Calculated properties

Formula & Symmetry & System & Method & Remark & Result \\
\hline
glassy Al2O3 & - & one He atom, bottleneck geometry for a single cell: centre to nearest atom of the empty glass 1.91 Å, ring composition 4 Al and 4 O, shortest guest–glass separation He···O 2.05 Å & r2SCAN+rVV10 & a learned potential made the glass & hop length 3.8 angstrom; maximum net displacement of a glass atom in the jump over the barrier 0.1 angstrom; activation energy for that single hop out of the shallower well (coarser computational settings) 0.95 eV; ΔE‡ for that one hop from the deeper to the shallower site (coarser settings) 1.02 eV \\
surface step CH2CNCH* + O* → CHCNCH* + OH* on the (111) face of iridium & - & - & rev-vdW-DF2 & - & stretched C-H bond length in the TS geometry (bond breaking) 1.36 angstrom; TS H···O distance (bond formation) 1.28 angstrom; ν‡ (magnitude of the imaginary frequency, fixed slab) 1464 cm-1; net atomic Bader charges summed over the adsorbate in the transition state -0.88 e; ΔZPE‡ (forward) -0.14 eV \\
an adatom of Na on free-standing monolayer 2H-MoS2 & - & - & r2SCAN+rVV10 & depends on the cell's size; not checked against measurements & uncharged-defect formation energy (μ_Na from bulk bcc Na) -0.47 eV \\
methylated amorphous SiO2 (a model of SiOCH), with 2.8 Si-CH3 and 1.4 OH per nm² & - & reaction [C4H10O3Si]H* + RuO4 → [C4H10O3Si]RuO3(OH)* at a full inhibitor layer of butyltrihydroxysilane (bound by Si(nBu)(OH)3 → SiC4H11O3* + H*; 2.8 per nm²), less one molecule per cell,, 1.45 nm² cell, gas at 10 Pa & transition-state theory on rev-vdW-DF2//r2SCAN+rVV10 & not checked against measurements; an unconfirmed saddle; one patch of a glass that a learned potential made; the product can fall back, so it assumes a further step that takes 1 s; the slab may have a lower form; with estimated vibrations & log10 of the site-normalised net rate (s⁻¹) at 150 °C, parallel reactions not considered -18.9; log10 of the site-normalised net rate (s⁻¹) at 250 °C, parallel reactions not considered -17.7; log10 of the site-normalised net rate (s⁻¹) at 350 °C, parallel reactions not considered -17.0 \\
a Si dangling bond (backed by two Si and one O) near the interface of SiO2 on Si0.75Ge0.25(001) strained to Si & - & 0.7 Å into the Si0.75Ge0.25 from interface 2, total charge 0, reaction: Si• + H2O → Si-OH + H & RPBE & one path at one site in one model; the released atom ends up bonded, not free; not checked against measurements & formation energy of the initial state from the neutral dangling bond and gas-phase H2O 1.54 eV; energy at the top of the minimum-energy path relative to the unreacted neutral dangling bond and isolated H2O 1.60 eV; E_FS relative to neutral DB + H2O(g) 0.55 eV \\
Si-rich a-SiN:H with 13 at.% H (Si52N56H16 model) & - & reaction Si-Si + H2O → Si-OH + H-Si of one molecule with one Si-Si bond, one bond selected for low TS energy, r = 2.6 Å, CN(attacked Si) = 2 N + 2 Si, CN(leaving Si) = 1 N + 3 Si, angles to the bond at the leaving atom 109°, 112° and 126° & PBE0-D3(BJ) on r2SCAN+rVV10 geometries & the glass is a bond-switching model & calculated Γ-point band gap of the cell before the molecule is introduced 4.08 eV; calculated Γ-point band gap of the supercell in the pre-reaction complex 4.09 eV; calculated gamma-point energy gap of the simulation cell at the TS geometry 3.65 eV; calculated zone-center band gap of the reacted supercell 4.23 eV \\
Ta at the coincidence-site interface formed by Ru(0001) and 3C-SiC(111) with Si termination & - & 1 solute per 0.76 nm², 4:3 surface unit cell match, twist angle 30°, SiC strain 1.4% and 1.4% & RPBE & not checked against measurements; an idealized interface, with no sites tried inside the SiC & minimum segregation energy over all sites, relative to a substitutional site in bulk Ru (negative if bound) -0.83 eV \\
CaPtGa & Pnma & geometry optimized at the r²SCAN level, axis convention b < a < c & DFT-PBEsol & - & resistivity–mean free path product for transport along a, constant-λ approximation 14.3 ×10⁻¹⁶ Ω m²; ρλ along the b axis at constant λ 10.3 ×10⁻¹⁶ Ω m²; ρ₀λ product along c (constant mean free path approximation) 22.7 ×10⁻¹⁶ Ω m²; resistivity scaling figure of merit ρλ (constant-λ approximation, from orientation-averaged σ) 14.2 ×10⁻¹⁶ Ω m² \\
bare Mo(110) slab & - & reaction ZnEt2 → C4H9Zn* + H* (by C-H scission; ZnEt2 = diethylzinc) at a full inhibitor layer of (dimethylamino)trimethylsilane (bound by SiMe3(NMe2) → SiC5H14N* + ½ H2; 2.0 per nm²), in-plane cell area 1.54 nm², pressure of the gas 10 Pa & transition-state theory on rev-vdW-DF2//r2SCAN+rVV10 & not checked against measurements; an unconfirmed saddle; other bonds change too; the inhibitors move aside, over an unknown barrier; with estimated vibrations & log10 of the site-normalised net rate (s⁻¹) at 150 °C, parallel reactions not considered 4.3; log10 of the site-normalised net rate (s⁻¹) at 250 °C, parallel reactions not considered 4.1; log10 of the site-normalised net rate (s⁻¹) at 350 °C, parallel reactions not considered 3.7 \\
Si(111) surface with each topmost Si atom bonded to one H atom & - & etch step (*Si)3Si• + FNO(g) → (*Si)3SiF + NO(g) (the dangling bond taking F from FNO), cell area 1.15 nm² & rev-vdW-DF2//r2SCAN+rVV10 & not checked against measurements & adsorption energy of the pre-reaction complex (negative if exothermic) -1.27 eV \\
clean Ge(001)-(2×1) surface & - & reaction Ga(CH3)3(g) → Ga(CH3)2* + CH3* (dissociative adsorption; the two halves go to the two atoms of one dimer) at whichever two nearby dimer atoms give the lowest path (bare Ge and bare Ge), 2.56 nm² supercell & r2SCAN+rVV10 & - & formed Ga-Ge bond length in the final state (FS) 2.41 angstrom; formed C-Ge bond length in the final state (FS) 1.97 angstrom \\
HCOO-covered Rh(111) & - & supercell area of 1.01 nm² & optB88-vdW//rev-vdW-DF2 & - & adlayer formation energy per adsorbate at 1.0 nm⁻², from H2O(g), CH4(g) and H2(g) 0.98 eV; adlayer formation energy per adsorbate at 3.0 nm⁻², from H2O(g), CH4(g) and H2(g) 0.94 eV; adlayer formation energy per adsorbate at 5.0 nm⁻², from H2O(g), CH4(g) and H2(g) 0.95 eV; adlayer formation energy per adsorbate at 6.0 nm⁻², from H2O(g), CH4(g) and H2(g) 0.95 eV; adlayer formation energy per adsorbate at 7.0 nm⁻², from H2O(g), CH4(g) and H2(g) 0.96 eV; adlayer formation energy per adsorbate at 7.9 nm⁻², from H2O(g), CH4(g) and H2(g) 1.00 eV \\
gaseous Zn(acac)2(NHMe2) & - & acac: acetylacetonato & PBE0-D3(BJ) & - & total dipole moment 2.21 D; HOMO eigenvalue -6.18 eV; calculated ε_LUMO − ε_HOMO 5.43 eV; E_ZPE 841.3 kJ mol⁻¹; standard molar entropy at 298 K 681 J/(mol K); harmonic vibrational frequency of the most intense IR band 1659 cm-1 \\
bare WC(0001), ending in W & - & tetrakis(dimethylamido)hafnium adsorbed, surface cell area 0.88 nm² & r2SCAN+rVV10 & - & supercell dipole moment change due to adsorption, positive when the positive end points to the vacuum 0.95 e Å; ΔΦ -1.96 eV; adsorption-energy ZPE correction 0.04 eV; harmonic-limit adsorption entropy at 250 °C, 1 bar -312 J/(mol K) \\
Pt(CH3)2* → Pt(CH2)(CH3)* + H* on Pt(111) & - & - & harmonic transition-state theory on r2SCAN+rVV10//rev-vdW-DF2 & the same calculation in rev-vdW-DF2 missed its lab check on barriers; a stray imaginary mode, so a lower structure may lie near & log₁₀ of the forward rate constant k_f (s⁻¹) at 200 °C 8.9; log₁₀ of the forward rate constant k_f (s⁻¹) at 300 °C 9.5; log₁₀ of the forward rate constant k_f (s⁻¹) at 400 °C 9.9; log₁₀(k_−1/s⁻¹), reverse step, per site with θ = 1 for each reacting adsorbate, T = 300 °C 5.1 \\
gaseous Se(vinyl) & - & name: vinylselenium & ωB97X-D3(BJ) & - & zero-point energy correction 1.140 eV; lowest harmonic wavenumber ν̃_min 348 cm-1; maximum harmonic vibrational wavenumber 3255 cm-1 \\